Q: What does DFT-LDA give for ordered Hg0.2Zn0.8S [I-4] (remark: doubtful: it includes the strain energy of another functional's geometry)?
A: The heat of formation is -0.8 eV/atom.

Task: estimate the DFT (r2SCAN) result for CHfTi [P4/nmm].
Answer: heat of formation -0.4 eV/atom